Calculated properties

mBEEF gives tetragonal Ca5 In1 (#123) a density of states within about 0.4 eV of the Fermi level of 0.794 states/eV per atom.

DFT (LDA) gives rhombohedral Mg2 Rh1 Sr1 (11-20) (#160) (d_slab = 11.5 Å) (remark: doubtful: it includes the strain energy of another functional's geometry) a surface energy of 0.9 J/m².

DFT (PBEsol) gives trigonal Ag3 Co2 Cu1 (11-20) (#156) (d_slab = 5.4 Å) a net moment of 0.6 μB per atom.

PET-OMat-S (machine-learned potential) predicts that silver incorporated on the palladium sublattice (Ag_Pd) in orthorhombic Pd2 Ta1 (#71) (1 out of 18) has a substitution energy of 1.2 eV.

MACE-MPA-0 (machine-learned potential) gives a neutral As vacancy in AlB3P3As (Pm) (32-atom cell, from the pure elements) a defect formation energy of 1.5 eV.

hybrid DFT (HSE06) predicts that the (10-10) surface of VIrGa (P-62m) (6.2 Å film) (remark: doubtful: it includes the strain energy of another functional's geometry) has a surface energy of 2.1 J/m².

hybrid DFT (HSE06) gives a neutral fluorine-site vacancy (V_F) (site 1 of 3) in triclinic F6 Rb3 Rh1 (#2) (supercell size: 30 atoms, reference: pure elements) (remark: doubtful: it includes the strain energy of another functional's geometry) a defect formation energy of 4.1 eV.

DFT (PBEsol) gives I substituting for S in Cu2ZnSnS4 (I-4) (6.25% I) a calculated gap between filled and empty levels of 0.000 eV.

MACE-MPA-0+D3(BJ) (machine-learned potential) gives monoclinic Lu1 S2 (#12) a shear modulus (Hill average) of 32.20 GPa, a Young's modulus (Hill average) of 85.88 GPa, a Poisson's ratio (Hill average) of 0.334, a longitudinal speed of sound in a polycrystal of 4.536 km/s, a transverse speed of sound in a polycrystal of 2.268 km/s and an elastic Debye temperature of 273.9 K.

DFT (PBEsol) gives Al substituting for Ge (next to 4 Ni, 4 Pt and 1 Rh) in RhPtNi2Ge2 (P4mm) (25% Al) a density of states within about 0.4 eV of the Fermi level of 0.597 states/eV per atom.

r2SCAN+SOC gives silicon incorporated on the copper sublattice (Si_Cu) in B2 PdCu (#221) (6.25% Si doping) a density of states within about 0.4 eV of the Fermi level of 0.511 states/eV per atom.

DFT (r2SCAN) predicts that rhombohedral Co1 Ir1 Ni2 Sc4 (11-20) (#166) (d_slab = 4.4 Å) has a density of states within about 0.2 eV of the Fermi level of 0.762 states/eV per atom.

mBEEF predicts that the neutral fluorine interstitial (F_i) in orthorhombic Si5 Sn3 (#25) (32-atom host supercell, Si-rich regime) (remark: doubtful: it includes the strain energy of another functional's geometry) has a defect formation energy of -2.1 eV.

DFT (PBEsol) gives monoclinic Ca2 O8 Sn1 Ti2 (110) (#12) (d_slab = 15.8 Å) an electron affinity of 3.2 eV.

DFT (r2SCAN) predicts that β-strontium carbodiimide (11-20) (#166) (d_slab = 7.9 Å) has an electron affinity of 1.2 eV.

DFT (PBEsol) gives trigonal Cu1 H6 Ir1 K2 (11-20) (#164) (d_slab = 8.4 Å) a surface energy of 0.4 J/m².